{"compound": "CsBaF3", "space_group": "R3c", "method": "DFT-r2SCAN", "magnetic moment [μB/atom]": 0.00}